Calculations on SrCdAsI in No. 166 with rVV10 yield a bulk modulus of 26 GPa.
With r²SCAN+SOC, we obtain for the Pd$_{2}$CuIn (100) surface in No. 139 (t$_{film}$ = 8.1 Å) a work function of 4.5 eV.
Calculations on the (001) surface of Li4SeO5 in C2/c (15.5 Å film) with r²SCAN yield an electron affinity of 2.3 eV.
Calculations on Mn substituting for Ta in D022 TaAl3 in I4/mmm (1 in 9) with HSE yield a density of states within about 0.4 eV of the Fermi level of 0.146 states/eV per atom, a spin polarisation near the Fermi level of -6.57 %, a net spin moment of the cell of 2.693 μB and a largest spin moment on one atom of 3.658 μB.
With GGA-PBEsol, we obtain for the HfTaNb$_{2}$C$_{4}$ (11$\bar{2}$0) surface in No. 160 (t$_{film}$ = 6.3 Å) a density of states within about 0.2 eV of the Fermi level of 0.406 states/eV per atom.
With r²SCAN+rVV10, we obtain for the HfCu$_{2}$ (11$\bar{2}$0) surface in No. 191 (t$_{film}$ = 8.4 Å) a work function of 4.4 eV.
With r²SCAN+SOC, we obtain for a zirconium-for-yttrium substitution (ZrY) (next to 12 Si) in Y$_{2}$RhSi$_{3}$ in No. 194 (1 out of 8) a density of states within about 0.4 eV of the Fermi level of 0.285 states/eV per atom.
Calculations on the Mg$_{3}$ZnAl (110) surface in No. 12 (t$_{film}$ = 16.7 Å) with HISS (remark: doubtful: it includes the strain energy of another functional's geometry) yield a surface energy of 0.7 J/m2.
With GW (G0W0 from r²SCAN), we obtain for a neutral helium interstitial (He$_{i}$) in CaBi$_{2}$O$_{6}$ in No. 162 (supercell of 27 atoms) a theoretical widest gap near the Fermi level of 2.758 eV and a theoretical gap between filled and empty levels of 2.758 eV.
Calculations on the FrTlCl$_{3}$ (110) surface in No. 225 (t$_{film}$ = 7.8 Å) with r²SCAN+D4 yield a theoretical smallest direct gap of 2.602 eV.
With r²SCAN, we obtain for La3IrO7 in Cmcm a volume of 15 Å³/atom.
With HSE, we obtain for MgHfZnCd in Pmmm a theoretical band gap of 0.0 eV.